DFT results

## NbMoMn4 [F-43m, no. 216]
r²SCAN results
reflectance (450 nm): 56 %
reflectance (550 nm): 57 %
reflectance (633 nm): 58 %
reflectance (650 nm): 59 %